crystal & space group & system & theory & remark & result \\
\hline
monoclinic AlGaIn2P4 & #8 & - & HSE06@PBE & - & calculated smallest valence-to-conduction band gap at the same k-point 1.738 eV \\
Ga3SbAs2 & P3m1 & - & PET-OMAD-S (machine-learned potential) & - & mean atomic volume 24.6 Å³/atom \\
MgHgZnTe3 & P3m1 & - & PBEsol & - & a-axis length 4.486 Å; c 10.97 Å; ρ_calc 5.844 g/cc; mean distance to the closest neighbouring atom 2.709 Å; shortest interatomic contact 2.626 Å \\
FeS & P4/nmm & sheet, 2 layers & r2SCAN+rVV10 & doubtful & work function 4.93 eV \\
HfNbAlC & P-3m1 & P substituting for C (next to 6 Nb), 1 in 8 & PET-OMAD-S (machine-learned potential) & - & substitution energy 0.66 eV \\
CaMg2Bi2 & P-3m1 & neutral Bi vacancy, 30-atom cell, from the pure elements & SevenNet-0 (machine-learned potential) & - & defect formation energy 1.98 eV \\
monoclinic In2Ni3Sb2 & #12 & - & r2SCAN & - & near-Fermi-level density of states (DOS, window half-width ≈ 0.2 eV) 0.458 states/eV per atom \\
Zn4S3Se & P3m1 & P substituting for S (site 1 of 3), 1 in 12 & WC & - & substitution energy 2.47 eV \\
hexagonal GaInSSe & #186 & sheet, thickness of 2 layers & rev-vdW-DF2 & doubtful & electron affinity 4.40 eV \\
orthorhombic B2FeTi & #31 & (100) surface, 9.1 Å thick & PBE & not the ground state & net magnetic moment μ 0.17 μB/atom \\
CdHgBe2S4 & P3m1 & - & PET-MAD-S 1.6 (machine-learned potential) & - & mean atomic volume 19.7 Å³/atom \\
orthorhombic GeSeSnTe & #38 & - & r2SCAN & doubtful: it includes the strain energy of another functional's geometry & ΔH_f -0.18 eV per atom \\
monoclinic S3SeSnTa & #6 & sheet, thickness of 2 layers & optB88-vdW & - & near-Fermi-level density of states (DOS, window half-width ≈ 0.2 eV) 0.351 states/eV per atom \\
trigonal Co5Ge2Ru2Si2 & #156 & - & MACE-MPA-0 (machine-learned potential) & - & mean atomic volume 12.8 Å³/atom \\
monoclinic AuCa6Mg & #12 & (100) surface, 11.8 Å thick & PBE & - & work function 2.77 eV \\
tetragonal Ba2NbO6Zr & #123 & neutral native niobium interstitial (Nb_i), 30-atom cell, chemical potentials of the pure elements & PBEsol & doubtful & defect formation energy 6.15 eV \\